PbSi4C [Imm2] / DFT-r2SCAN / calculated band gap Eg: 0.00 eV